Compound; Symmetry; Theory; Incompressibility [GPa]
RbSnP; #160; GGA-PBEsol; 31
MgAg2SiS4; I-42m; HSE; 61
MgZrPtAg; #216; GGA-PBEsol; 134
SrAu4ZnIn; I-4m2; SevenNet-l3i5 (machine-learned potential); 79